With optB88-vdW//r²SCAN+rVV10, we obtain for the reaction Si-H* + Ru(chd)(CO)3 → Si-Ru(CO)3(chd·H)* (Ru(chd)(CO)3 = tricarbonyl(1,3-cyclohexadiene)ruthenium) on silicon (100) surface, 2×1 dimer reconstruction, with one hydrogen atom on each dimer atom (in-plane cell area 1.18 nm²) (remark: r2SCAN+rVV10 missed its lab check on barriers; the saddle may be that of another motion) an activation barrier from the adsorbed state of 1.13 eV and an energy of the transition state with respect to the separated reactants of 0.49 eV.
With r²SCAN+rVV10, we obtain for the reaction Mo(C6H6)2 → C12H11Mo* + H* (by C-H scission) at a full inhibitor layer of butanethiol (bound by BuSH → C4H9* + S* + ½ H2; 2.7 per nm²), less one molecule per cell, on bare W(110) (1.48 nm² cell) (remark: not checked against measurements; a higher saddle may lie on the way; a spectator ligand has slipped on or left its metal; an unconfirmed saddle; the inhibitors move aside, over an unknown barrier) an activation barrier from the adsorbed state of 0.53 eV.
Calculations on the etch step (*Ge)(*GeH)2GeH + HCl(g) → (*Ge)(*GeH)2GeCl + H2(g) (HCl replacing H) on Ge(110) with a single hydrogen atom chemisorbed on each first-layer germanium atom (A_cell = 1.36 nm²) with RPBE//r²SCAN+rVV10 (remark: r2SCAN+rVV10 missed its lab check on barriers) yield an activation energy from the adsorbed state of 1.44 eV and an energy of the transition state with respect to the infinitely separated reactants of 1.47 eV.
Calculations on the reaction O-H* + HfI4 → O-HfI3* + HI (first ligand exchange) on α-cristobalite SiO2(101) with 4.9 single silanols per nm² (1.63 nm² cell) with ωB97M-V//r²SCAN+rVV10 (remark: r2SCAN+rVV10 missed its lab check on barriers; a lower path may exist) yield an activation energy from the adsorbed state of 0.51 eV, an ETS − E(separated reactants) of -0.66 eV, a reverse reaction barrier measured from an intermediate of 0.35 eV and an Ea,overall incl. desorption (largest energy increase from any state to a later one) of 0.70 eV.
Calculations on the reaction OH* + BuPO3H2 → O2P(OH)Bu* + H2O (BuPO3H2 = butylphosphonic acid) on amorphous WO₃ with 4.1 OH/nm² (model of the native oxide on W) (in-plane cell area 1.46 nm²) with HSE06-D3(BJ)//r²SCAN+rVV10 (remark: r2SCAN+rVV10 missed its lab check on barriers; from a constrained structure, not a true saddle; one patch of a glass that a learned potential made) yield an activation barrier from the adsorbed state of 1.02 eV and an energy of the transition state with respect to the separated reactants of -0.60 eV.
With optB88-vdW//r²SCAN+rVV10, we obtain for the reaction C2H5O* + H2 → EtOH + H* at a full inhibitor layer of ethanol (bound by EtOH + OH* → C2H5O* + H2O; 5.4 per nm²) on a-Al₂O₃ with a surface OH coverage of 7.2 per nm² (in-plane cell area 1.11 nm²) (remark: r2SCAN+rVV10 missed its lab check on layers' densities and losses; one patch of a glass that a learned potential made; the reference surface relaxed to a lower form; the slab has a lower form) an activation barrier from the adsorbed state of 1.51 eV, an energy of the transition state with respect to the separated reactants of 1.42 eV, an energy of the adsorbed products relative to the separated reactants of 1.34 eV, a ΔE, separated reactants → separated products of 2.14 eV and a ΔE_des (gaseous product) of 0.80 eV.
Calculations on the reaction N (adatom) + As (top layer) → N (top layer) + As (adatom) (an adatom's exchange into the top layer) on clean Si(001)-2×1, with its top layer of As (2.36 nm² cell) with rev-vdW-DF2//r²SCAN+rVV10 (remark: not checked against measurements) yield an activation barrier relative to an intermediate of 0.57 eV and an activation energy of the reverse reaction of 1.41 eV.
Calculations on the reaction Si-N + NH3 → Si-NH2 + H-N of one molecule with one Si-N bond in Hf₂Si₂O₅N₂ glass (attack at Si bearing 2 O and 2 N, one 1.69 Å bond chosen as representative, leaving N attached to 3 Si with its other bonds 120° and 151° from it) with rev-vdW-DF2 on r²SCAN+rVV10 geometries (remark: barely checked against measurements; a learned potential made the glass; other bonds change too; probably about 0.2 eV too low, to judge by coupled cluster on molecules; the search is unsure in glasses with a metal; includes the molecule's move from another atom, where it may react more easily; the attacked bond doesn't fully break) yield an energy barrier relative to the most stable pre-reaction complex at the bond of 3.56 eV.